DFT results

Task: estimate the DFT (PBEsol) result for Pb2YSbO6 (space group Fm-3m, No. 225).
Answer: average electron effective mass 0.30 mₑ

Q: What does DFT (PBEsol) give for CrRh2Pb (space group I4/mmm)?
A: The density of states within about 0.4 eV of the Fermi energy is 0.598 states/eV per atom, the highest spin magnetic moment among all atomic sites is 2.791 μ_B and the orbital part of the moment on the most strongly magnetic element is -0.009 μ_B.